Formula; Symmetry; Case; Theory; Remark; Result
SiCl(CH3)3 + CH3SH → Si(CH3)3(SCH3) + HCl (gas-phase protonolysis); -; -; transition-state theory with Eckart tunneling on CCSD(T)//ωB97X-D3(BJ); the same calculation in ωB97M-V missed its lab check on rates; "log10 of the high-pressure-limit rate constant (cm³ molecule⁻¹ s⁻¹) at 100 °C -35.3; log10 of the high-pressure-limit rate constant (cm³ molecule⁻¹ s⁻¹) at 200 °C -30.9; log10 of the high-pressure-limit rate constant (cm³ molecule⁻¹ s⁻¹) at 300 °C -28.0; log10 of the high-pressure-limit rate constant (cm³ molecule⁻¹ s⁻¹) at 400 °C -26.0"
VSi2; No. 180; self-supporting film (orientation (0001), thickness 1.05 nm), 5-layer slab; RPBE on rescaled r²SCAN geometries; -; "largest atomic moment, m_max 1.22 μ_B; lowest signed atom-resolved magnetic moment (positive along the largest moment) -0.01 μ_B; Σμ_i over all atoms in the 15-atom cell 2.83 μ_B"
TiN(001)/a-Al2O3/TiN(001) (+5.2 O/nm²); -; "Ti atom (bonded to 6 N at 1.77 to 2.41 Å; bonded to the added N; in the electrode's outer plane) at N on O's site (1.9 Å into the amorphous Al2O3 from the electrode's outer plane) in a stack"; LAK ΔSCF on r²SCAN geometries; "atoms' shifts narrowly missed their lab check; one small model of the interface; the stack has a lower, rebuilt form"; "Ti 2p3/2 CEBE (zero at EF, scale calibrated to one measured line) 455.30 eV; ΔBE of Ti 2p (reference: mean line inside the electrode, defect absent) 0.39 eV"
In-Zn-O in the amorphous phase (In:Zn at. ratio 5:1); -; O atom (neighbours In at 2.12 Å (which has 6 O), In at 2.19 Å (5 O), In at 2.27 Å (6 O)), defect-free quenched configuration #4, spectral broadening 1 eV, measured ZnO peak used as the energy calibration standard; r²SCAN with half a core hole; "not checked against measurements; a learned potential made the glass"; "O K-edge absorption intensity at the top of peak 1 of 2 (as a cross section) 1.01 Mb; σ_abs at O K-edge peak 2 of 2 1.27 Mb"